First-principles data

free-standing wurtzite (P6_3mc) ZnO(0001) slab with 6 cation layers, bare; r2SCAN+rVV10 (remark: not checked against measurements; the relaxation didn't fully converge; includes the effect of the field from its faces' net charge; it may have no barrier to the lower form; only metastable); excess stress per surface in the direction of the 3.23 Å cell edge (positive values tensile) -7.36 N/m; half the slab's total excess 2D stress perpendicular to the 3.23 Å lattice vector (tensile positive) -7.33 N/m; absolute in-plane excess shear stress per surface parallel to the 3.23 Å cell edge 0.01 N/m